{"formula": "Si on As's site with added H near the interface of Al2O3 on As-terminated In0.5Ga0.5As(001)", "case": "3.8 Å into the In0.5Ga0.5As from interface 1, the upper As-terminated (001) face of In0.5Ga0.5As against Al2O3", "xc": "HISS", "remark": "one site in one model; a metastable level in HSE06; the passivant doesn't stay bonded at the defect; its depth differs with its charge; the same calculation in HSE06 missed its lab check", "-1/-2 trap level above the In0.5Ga0.5As valence band edge [eV]": 0.75}